Simulation summary

DFT (LDA) gives Cd2MnSeTe2 (Imm2) (-2% equibiaxial strain in (001)) (remark: doubtful: the gap is so narrow that the bands may be inverted) a hole conductivity effective mass (directional harmonic mean) of 0.091 m_e.